Simulation summary

trigonal dimolybdenum carbide (Mo$_2$C) (P$\bar{3}$m1, #164) / r²SCAN / rms displacement of Mo along c at 298 K 0.051 Å / root-mean-square displacement of molybdenum perpendicular to the c axis at 298 K 0.053 Å / rms displacement of C along c at 298 K 0.067 Å / root-mean-square displacement of carbon perpendicular to the c axis at 298 K 0.059 Å
Sr2ScAlS5 (Cmc2_1) / r²SCAN (remark: without LO-TO splitting) / highest phonon wavenumber at q = 0 (without LO–TO splitting) 519 cm^-1
rhombohedral K$_2$Zr(IO$_3$)$_6$ (R$\bar{3}$, #148) / r²SCAN / square root of the per-axis mean-square displacement (MSD) of K at 0 K 0.066 Å / square root of the per-axis mean-square displacement (MSD) of Zr at 0 K 0.037 Å / square root of the per-axis mean-square displacement (MSD) of I at 0 K 0.037 Å / square root of the per-axis mean-square displacement (MSD) of O at 0 K 0.067 Å
Ca2ScWO6 (C2/m) / r2SCAN+U (remark: has imaginary modes; without LO-TO splitting) / highest phonon wavenumber at q = 0 (without LO–TO splitting) 821 cm^-1
rhombohedral MnPt$_3$Se$_8$ (R$\bar{3}$m, #166), 600 K / r2SCAN+rVV10 / cubic anharmonic force as a percentage of the harmonic force at classical thermal displacements 22 / four-phonon scattering as a percentage of all scattering of heat-carrying phonons 10 / coherence contribution to lattice thermal conductivity in percent 1
monoclinic La$_2$P$_3$N$_7$ (C2/c, #15) / HSE / optical permittivity ε$_{opt}$ 4.93 / refractive index 2.22 / birefringence Δn 0.056 / normal-incidence reflectance below the band gap 0.143 / electronic polarizability 20.1 Å³ per formula unit
tetragonal BaLa$_2$Sc$_2$O$_7$ (P4$_2$/mnm, #136), 600 K / r²SCAN / phonon thermal conductivity along the a axis 2.1 W/mK / κ$_{ph}$ ∥ b 2.1 W/mK / c-axis lattice thermal conductivity 2.1 W/mK
triclinic K$_2$Ca$_4$USi$_4$O$_{16}$ (P$\bar{1}$, #2) / r²SCAN / strongest infrared line wavenumber 953 cm^-1 / band strength A of the most intense IR absorption 2409 km/mol / IR intensity summed over all modes 18904 km/mol / highest polar LO phonon frequency 1099 cm^-1
monoclinic lanthanum yttrium oxide (LaYO$_3$) (P2$_1$/m, #11) / r²SCAN / square root of the per-axis mean-square displacement (MSD) of La at 0 K 0.033 Å / square root of the per-axis mean-square displacement (MSD) of Y at 0 K 0.035 Å / square root of the per-axis mean-square displacement (MSD) of O at 0 K 0.059 Å
huntite-type yttrium gallium borate, 300 K / r²SCAN / frequency below which phonons contribute 50% of κ$_L$ in 100 nm grains 113 cm^-1 / frequency below which phonons contribute 90% of κ$_L$ in 100 nm grains 258 cm^-1
rhombohedral NaBa$_3$PaO$_6$ (R$\bar{3}$c, #167), 300 K / r²SCAN / phonon thermal conductivity along the a axis 2.2 W/mK / κ$_{ph}$ ∥ b 2.2 W/mK / c-axis lattice thermal conductivity 2.5 W/mK
PbC10N2H8Br2 (C2/m), electrons / r2SCAN with spin–orbit coupling / Seebeck coefficient at 600 K and a carrier concentration of 1e+18 cm⁻³ -690 μV K⁻¹ / Seebeck coefficient at 600 K and a carrier concentration of 1e+19 cm⁻³ -492 μV K⁻¹ / Seebeck coefficient at 600 K and a carrier concentration of 1e+20 cm⁻³ -294 μV K⁻¹ / Seebeck coefficient at 600 K and a carrier concentration of 1e+21 cm⁻³ -95 μV K⁻¹